Computed values

Al3GaPd4 (R3, #146), V_Ga⁰ center, 32-atom supercell / DFT-PBEsol / average DOS within approximately ±0.4 eV of the Fermi level: 0.357 states/eV per atom